r2SCAN+D3(BJ) gives C5H3Cl2HgI2As [C2/c] a hole mass (harmonic mean over directions) of 0.877 m_e.

PBEsol gives the Fe-Ni-Pb compound Fe2Ni9Pb [P4/mmm] a lattice constant a of 3.594 Å, a lattice constant c of 10.66 Å, a density of 10.21 g/cm³ and a mean distance to the nearest neighbour of 2.459 Å.

WC gives the V-Pt compound VPt [Pm-3m] (in the TiPt lattice) a density of states within about 0.2 eV of the Fermi level of 1.804 states/eV per atom, a mean Fermi velocity of 2.873 10⁵ m/s, a spin polarisation near the Fermi level of 48.58 % and a largest spin moment on one atom of 1.644 μB.

MVS predicts that NaYO2 [R-3m] (remark: doubtful) has a hole mass (harmonic mean over directions) of 1.173 m_e.

r2SCAN predicts that the lanthanum nickel oxide LaNiO3 [Imma] ((001) in-plane biaxial strain of -4.5%, no out-of-plane cell relaxation) has a mean distance to the nearest neighbour of 1.968 Å, a shortest distance from Ni to its first shell of neighbours of 1.834 Å and a longest distance from Ni to its first shell of neighbours of 1.882 Å.

PBEsol gives the manganese iridium copper germanide MnIr4CuGe2 [P4/mmm] (remark: not the ground state) a formation energy of -0.13 eV/atom.

LDA predicts that the Zr-Mn-Zn compound Zr2MnZn [P4/mmm] (P = 2.5 GPa) has a volume of 15.9 Å³/atom.

LDA gives Sc2NbB6 [P6/mmm] (+1.8% shear strain between [11-20] and [1-100]) a density of states within about 0.2 eV of the Fermi level of 0.189 states/eV per atom.

PET-OMat-S (machine-learned potential) predicts that the Zr-Zn-Ga-Pd compound Zr8Zn2GaPd [P422] has a volume of 20.2 Å³/atom.

PET-OMat-S (machine-learned potential) predicts that Ti2MnRh2PdGa2 [P-4m2] has a bulk modulus of 179 GPa.

B3LYP predicts that the potassium titanium oxide K2Ti2O5 [C2/m] has a calculated smallest direct gap of 5.243 eV and a median energy of the optical transitions of 9.520 eV.

PBEsol gives the Pt-Ni-Pd compound Pt10NiPd [C2/m] a density of states within about 0.4 eV of the Fermi level of 1.155 states/eV per atom, a spin polarisation near the Fermi level of -1.57 % and a largest spin moment on one atom of 0.200 μB.

GLLB-SC gives Ag2ZnSiS4 [Pc] (P = 6 GPa) an electron effective mass of 0.24 m_e.

HSE06+D3 gives GeS2 [P42/nmc] (P = 1 GPa) a calculated smallest direct gap of 2.620 eV and a hole mass (harmonic mean over directions) of 1.091 m_e.

HSE06 gives the Mo-Zn compound Mo3Zn [Pm-3n] a Poisson's ratio (Hill average) of 0.342, a longitudinal speed of sound in a polycrystal of 6.045 km/s, a transverse speed of sound in a polycrystal of 2.961 km/s and an elastic Debye temperature of 403.0 K.

r2SCAN gives TiNb3Co8Al4 [Pm-3m] a density of states within about 0.4 eV of the Fermi level of 0.318 states/eV per atom, a spin polarisation near the Fermi level of 91.67 % and a largest spin moment on one atom of 1.075 μB.

r2SCAN gives NaAgGaAlO4 [C2] a formation energy of -2.10 eV/atom.

PET-OMat-S (machine-learned potential) predicts that AuPTe [Cm] (+1.2% uniaxial deformation along [010]) (remark: doubtful: it relaxed to a cell whose proportions differ from the given one's by over 8%) has an energy relative to the unstrained cell of 1.342 meV/atom and a uniaxial stress, positive in tension of 1.353 GPa.

AK13 gives ZnGa3AsTe4 [P1] (in the ZnIn3AsTe4 lattice) a hole mass (harmonic mean over directions) of 0.435 m_e.

r2SCAN gives the Nb-Ir-Co compound Nb2Ir3Co3 [P-6m2] (in the Mo2Ir3Co3 lattice) a density of states within about 0.2 eV of the Fermi level of 0.688 states/eV per atom, a spin polarisation near the Fermi level of -40.69 % and a largest spin moment on one atom of 1.253 μB.

PET-OMat-S (machine-learned potential) predicts that the iron copper silicide Fe3CuSi4 [R3] (remark: without LO-TO splitting) has a highest zone-center phonon of 443 cm-1.

r2SCAN+SOC gives the molybdenum vanadium nitride Mo4VN4 [I4/m] a density of states within about 0.2 eV of the Fermi level of 0.386 states/eV per atom.

PBEsol gives CaIn2PbCl6 [R3] a calculated band gap of 3.23 eV.

MACE-MPA-0 (machine-learned potential) predicts that the Co-Pt-Cu compound Co3Pt4Cu [P4/mmm] has a volume of 13.6 Å³/atom.